formula & system & method & remark & result \\
\hline
diamond (C) & Co_C defect, charge +1 & r2SCAN & - & cobalt–carbon distance for the 4 closest carbon neighbors 1.74 Å; Co–C bond-stretching stiffness for each of the 4 C atoms closest to Co 25.5 eV/Å² \\
rock-salt MgO & Sn_Mg defect, charge +2, no free-carrier scattering, 1e20 defects/cm³ & PBEsol (partly with r2SCAN force constants) + T-matrix and Boltzmann transport & the same calculation in r2SCAN missed its lab check on dopants that give free carriers & mean phonon-defect scattering rate τ⁻¹ at 2 THz from the mass perturbation VM alone 2.5 ns⁻¹; mean phonon-defect scattering rate τ⁻¹ at 3 THz from the mass perturbation VM alone 34 ns⁻¹; mean phonon-defect scattering rate τ⁻¹ at 4 THz from the mass perturbation VM alone 380 ns⁻¹; mean phonon-defect scattering rate τ⁻¹ at 6 THz from the mass perturbation VM alone 64 ns⁻¹; mean phonon-defect scattering rate τ⁻¹ at 8 THz from the mass perturbation VM alone 26 ns⁻¹; mean phonon-defect scattering rate τ⁻¹ at 12 THz from the mass perturbation VM alone 20 ns⁻¹ \\
AlCl3 adsorbed on chlorinated monoclinic HfO2(-111), with 2.3 terminal Cl and 6.9 bridging Cl per nm² & coverage 0.76 per nm², intact & r2SCAN+rVV10 & - & deformation energy of the substrate 0.20 eV; adsorbate contribution to the deformation energy 0.36 eV; interaction energy of the strained adsorbate and surface in the distortion/interaction analysis -1.56 eV; nonlocal vdW term of the adsorption energy -0.31 eV; change in vibrational zero-point energy (ZPE) due to adsorption 0.02 eV; maximum harmonic frequency of the adsorbate 578 1/cm \\
a shorted capacitor of polar (Pca21) Hf0.5Zr0.5O2 (001) between Pt(111) electrodes & 8 cation planes thick, ordered alloy, fcc Pt strained to fit the film, abrupt single-domain model, polarization counted from cubic fluorite & TASK on r2SCAN+rVV10 geometries & the same calculation in HSE06 missed its lab check; the electrode is strained by up to 5.7%; an electrode reconstructed & electron Schottky barrier height with polarization pointing away from the interface 3.26 eV; electron injection barrier at the electrode to which the polarization points 3.40 eV; hole barrier height for polarization directed away from the interface 2.07 eV; Φp (P pointing toward the interface) 1.93 eV \\
the gas-phase dissociative ionization e⁻ + Co(CO)(NO)(OH2) → Co(CO)(NO)⁺ + H2O + 2 e⁻ & - & B2GP-PLYP-D3(BJ)//ωB97X-D3(BJ) & not checked against measurements & reaction threshold energy from thermochemistry at 0 K 7.65 eV \\
CsCl-type OsSi & r2SCAN structure & PBEsol & - & ρ₀ × λ, isotropic constant electron mean free path 15.6 ×10⁻¹⁶ Ω m² \\
NH2/NH-terminated amorphous Si3N4 (4.3 NH2/nm², 4.3 NH/nm²) & reaction N-[C4H8O]* + HfCp(NMe2)3 → N-Hf(C5H5)(NMe2)2* + [C4H8O]NMe2* (HfCp(NMe2)3 = (cyclopentadienyl)tris(dimethylamido)hafnium) at a full inhibitor layer of butanal (bound by butanal → C4H8O*; 0.9 per nm²), 1.16 nm² cell & rev-vdW-DF2//r2SCAN+rVV10 & not checked against measurements; a structure isn't fully relaxed; from a constrained structure, not a true saddle; its edge-sharing tetrahedra may be unusually reactive; one patch of a glass that a learned potential made; the slab has a lower form & ΔETS (vs. separated reactants) 4.46 eV; activation energy from the adsorbed state 5.44 eV \\
hydroxylated monoclinic ZrO2(001), with 7.5 bridging OH per nm² & reaction O-H* + HfCp(NMe2)3 → O-Hf(C5H5)(NMe2)2* + HNMe2 (first ligand exchange), 1.07 nm² cell & r2SCAN+rVV10 & crowded by its periodic images & ZPE(TS) − ZPE(adsorbed reactants) -0.04 eV; ZPE contribution to the barrier height measured from the separated reactants -0.03 eV \\